[LDA] ZnGaAlO4 (Imma), +3% biaxial strain in the (100) plane: calculated band-gap energy = 2.84 eV
[PBEsol] TaNbP2 (Pmm2), -1.5% biaxial strain in the (010) plane, other dimensions held: calculated band-gap energy = 0.00 eV